With TPSSh, we obtain for BaSrAl4S8 [C222] (-1% equibiaxial strain in (100)) a calculated direct gap E_g,dir of 4.786 eV.
Calculations on Sr2IrPtGa4 [Amm2] (+1.5% biaxial strain in the (001) plane) with GGA-PBEsol yield a mean density of states in a window of roughly ±0.2 eV centred on E_F of 0.426 states/eV per atom, a total energy per atom referenced to zero strain of 4.261 meV/atom and a half-trace of the in-plane stress tensor (compression negative) of 2.347 GPa.